DFT results

r2SCAN+rVV10 gives an aluminum atom occupying a magnesium lattice site (Al<sub>Mg</sub>) (site 2 of 3) in Ba<sub>2</sub>Mg<sub>3</sub>Si<sub>4</sub> (C2/m, no. 12) (16.7% Al doping) an electronic density of states near the Fermi level (within about 0.4 eV) of 0.289 states/eV per atom.
AM05 predicts that Ta<sub>2</sub>CrFe<sub>2</sub>Ru (C2/m, no. 12) has an electronic density of states near the Fermi level (within about 0.4 eV) of 1.227 states/eV per atom, a spin polarization near the Fermi level of -8.57 % and a maximum site-projected spin moment of 0.682 μB.
r2SCAN+SOC gives Ru substituting for Rh in TaRhNiCu (I-4m2) (12.5% Ru) an electronic density of states near the Fermi level (within about 0.4 eV) of 0.452 states/eV per atom.
PBEsol gives a cadmium atom occupying a gold lattice site (Cd<sub>Au</sub>) in TiAu<sub>4</sub>Zn<sub>3</sub> (P4/mmm, no. 123) (on 1 of 16 sublattice sites) an electronic density of states near the Fermi level (within about 0.4 eV) of 0.502 states/eV per atom.
r2SCAN predicts that PtAu<sub>5</sub>Sn<sub>6</sub>Sb<sub>6</sub> (P1, no. 1) (dopant pair: middle) (remark: doubtful) has an electronic density of states near the Fermi level (within about 0.4 eV) of 0.460 states/eV per atom.
vdW-DF-cx predicts that TaMoS<sub>2</sub>Se<sub>2</sub> (P3m1, no. 156) has an electronic density of states near the Fermi level (within about 0.4 eV) of 0.358 states/eV per atom.
r2SCAN predicts that a two-dimensional structure of VSnSe<sub>4</sub> has an electronic density of states near the Fermi level (within about 0.4 eV) of 0.353 states/eV per atom, a spin polarization near the Fermi level of 62.66 % and a maximum site-projected spin moment of 1.367 μB.
PBEsol predicts that Ti<sub>7</sub>MoC<sub>4</sub> (R3m, no. 160) has an electronic density of states near the Fermi level (within about 0.4 eV) of 0.651 states/eV per atom.
r2SCAN+SOC predicts that a neutral vacant scandium site (Va<sub>Sc</sub>) in Sc<sub>2</sub>Pt<sub>9</sub>Zn (P4/mmm, no. 123) (calculated in a cell of 24 atoms) has an electronic density of states near the Fermi level (within about 0.4 eV) of 0.773 states/eV per atom.
SOGGA predicts that an aluminum atom occupying a germanium lattice site (Al<sub>Ge</sub>) in ordered W<sub>0.75</sub>Mo<sub>0.25</sub>Ge<sub>0.5</sub>Si<sub>1.5</sub> (C2/m, no. 12) (25% Al doping) has an electronic density of states near the Fermi level (within about 0.4 eV) of 0.205 states/eV per atom.
rVV10 gives a neutral sulfur self-interstitial (S<sub>i</sub>) in MnS<sub>2</sub> (Pm, no. 6) (calculated in a cell of 24 atoms) (remark: doubtful: the average over energy may be far from the value at the Fermi level itself, and can even change the other way) an electronic density of states near the Fermi level (within about 0.4 eV) of 0.337 states/eV per atom.
r2SCAN+D3(BJ) predicts that Rb<sub>2</sub>TcF<sub>6</sub> (P-3m1, no. 164) (remark: doubtful: the average over energy may be far from the value at the Fermi level itself, and can even change the other way) has an electronic density of states near the Fermi level (within about 0.4 eV) of 0.928 states/eV per atom.
r2SCAN gives neutral antisite strontium on the antimony sublattice (Sr<sub>Sb</sub>) (3-fold site) in Sr<sub>3</sub>Pd<sub>4</sub>Sb<sub>4</sub> (Pmmm, no. 47) (calculated in a cell of 33 atoms) an electronic density of states near the Fermi level (within about 0.4 eV) of 0.289 states/eV per atom.
r2SCAN gives a silver atom occupying a magnesium lattice site (Ag<sub>Mg</sub>) (10-fold site) in BaMg<sub>9</sub>Al<sub>3</sub> (C2/m, no. 12) (on 1 of 36 sublattice sites) (remark: doubtful) an electronic density of states near the Fermi level (within about 0.4 eV) of 0.386 states/eV per atom.
HSE06 gives La<sub>2</sub>Pd<sub>3</sub>InGa<sub>4</sub> (C222, no. 21) an electronic density of states near the Fermi level (within about 0.4 eV) of 0.462 states/eV per atom.
r2SCAN+SOC gives LaZn<sub>5</sub>Ga<sub>7</sub> (C2, no. 5) (remark: doubtful) an electronic density of states near the Fermi level (within about 0.4 eV) of 0.336 states/eV per atom.
r2SCAN+rVV10 predicts that a neutral H interstitial in Pd3As (P1) (32-atom cell) has an electronic density of states near the Fermi level (within about 0.4 eV) of 0.377 states/eV per atom.
r2SCAN predicts that a neutral O interstitial in La2PdCu3As4 (P-4m2) (30-atom cell) has an electronic density of states near the Fermi level (within about 0.4 eV) of 0.287 states/eV per atom.
vdW-DF predicts that Ru<sub>2</sub>Al<sub>3</sub> (I4/mmm, no. 139) has an electronic density of states near the Fermi level (within about 0.4 eV) of 0.347 states/eV per atom.
PBEsol predicts that Au substituting for Pd (site 2 of 2) in CaPd6In6 (Immm) (8.33% Au) has an electronic density of states near the Fermi level (within about 0.4 eV) of 0.463 states/eV per atom.
mBEEF predicts that a neutral Pd vacancy in Pd2Ag7 (P-62m) (27-atom cell) has an electronic density of states near the Fermi level (within about 0.4 eV) of 0.285 states/eV per atom.
r2SCAN gives W(Nb) in NbMnRh6 (P4/mmm) (substituted fraction x = 1/4) an electronic density of states near the Fermi level (within about 0.4 eV) of 0.854 states/eV per atom, a spin polarization near the Fermi level of 14.93 %, a total spin magnetic moment of the cell of 15.3 μB and a maximum site-projected spin moment of 3.972 μB.
r2SCAN+rVV10 predicts that a substitutional cobalt impurity (Co<sub>Cr</sub>) (12-fold site) in A15 Cr (on 1 of 32 sublattice sites) has an electronic density of states near the Fermi level (within about 0.4 eV) of 0.783 states/eV per atom.
HSE12s gives a tin atom occupying a magnesium lattice site (Sn<sub>Mg</sub>) in CaMg<sub>4</sub>Pd<sub>2</sub> (P4<sub>2</sub>/mnm, no. 136) (on 1 of 16 sublattice sites) an electronic density of states near the Fermi level (within about 0.4 eV) of 0.350 states/eV per atom.